Calculated properties

In2GaTe3 [I4/mmm]; TM (remark: doubtful: it includes the strain energy of another functional's geometry); energy of formation: -0.24 eV/atom
hexagonal AuGaSc [P6$_{3}$/mmc], Au$_{Ga}^{×}$, 36-atom cell, from the pure elements; HSE06 (remark: doubtful: it includes the strain energy of another functional's geometry); defect formation energy: 0.30 eV
tetragonal MoNb$_{5}$Ti$_{2}$ [I4/mmm], W$_{Nb}$ (14-fold site), 1 in 20; PBEsol; substitution energy: -0.04 eV
(11$\bar{2}$0)-oriented trigonal FeIO$_{6}$Sr surface [P312], 5.2 Å film; r2SCAN (remark: not the ground state); computed band gap: 0.80 eV